Task: estimate the GGA-PBEsol result for YbSb2O4I [#123].
Answer: Voigt–Reuss–Hill shear modulus 45.21 GPa, Young's modulus (Voigt–Reuss–Hill average) 113.5 GPa, C11 185.8 GPa, C12 89.03 GPa, C13 27.30 GPa and C33 97.93 GPa

Q: What does AM05 give for LiZr3O6 [Cm]?
A: The mean density of states in a window of roughly ±0.2 eV centred on E_F is 0.409 states/eV per atom.